Simulation summary

Task: estimate the optB88-vdW//r2SCAN+rVV10 result for the reaction O-H* + Ir(acac)3 → O-Ir(acac)2* + Hacac (Ir(acac)3 = tris(acetylacetonato)iridium) at a full inhibitor layer of (dimethylamino)trimethylsilane (bound by SiMe3(NMe2) + H* → SiC3H9* + C2H7N; 0.7 per nm²) on SiOCH, modeled as methylated amorphous SiO2 with 2.8 Si-CH3 and 1.4 OH per nm² (cell footprint 1.45 nm²) (remark: not checked against measurements; crowded by its periodic images; one patch of a glass that a learned potential made; the slab may have a lower form).
Answer: Ea from the adsorbed state 2.46 eV